We ran DFT-r2SCAN on Cs₂Sb₃O(PO₄)₃ (P1̄, No. 2) (300 K) and found that its lattice contribution to the thermal conductivity is 0.59 W/m·K, its monoisotopic lattice thermal conductivity is 0.59 W/m·K, its lattice thermal conductivity at a grain size of 100 nm is 0.57 W/m·K, its phonon thermal diffusivity D_ph is 0.35 mm²/s, its C_V is 1.68 MJ/(m³ K) and its heat-capacity-weighted relative anharmonic linewidth (% of phonon frequency) is 5.9.
When scandium sesquiselenide (C2/m, No. 12) (300 K) is calculated with DFT-r2SCAN, the lattice contribution to the thermal conductivity is 4.3 W/m·K, the monoisotopic lattice thermal conductivity is 4.4 W/m·K, the lattice thermal conductivity at a grain size of 100 nm is 2.9 W/m·K, the phonon thermal diffusivity D_ph is 2.7 mm²/s, the C_V is 1.62 MJ/(m³ K) and the heat-capacity-weighted relative anharmonic linewidth (% of phonon frequency) is 1.4.